DFT results

When Cd7S3Te4 (Imm2) is calculated with MACE-MPA-0 (machine-learned potential), the lowest optical phonon at the zone centre (negative if imaginary) is 23.16 cm⁻¹. We ran DFT (PBEsol) on Mg2Zn2CdS2Te3 (Cm) and found that its volume is 27.1 Å³ per atom.